At the PBEsol level, trigonal BiBa₃AsS₈ (P3m1, no. 156) (remark: doubtful: the cell and its end members may not have kept one structure) shows a mixing enthalpy with respect to P3̄m1 Ba₃As₂S₈ and P3̄m1 Ba₃Bi₂S₈ of 10.15 meV atom⁻¹.